Calculated properties

Task: estimate the mBEEF result for ZrIrCuAl [F-43m].
Answer: volume 15.3 Å³/atom

Q: What does rSCAN give for Hf2Nb2VN5 [P3m1] (remark: doubtful: it includes the strain energy of another functional's geometry)?
A: The formation energy is -1.42 eV/atom.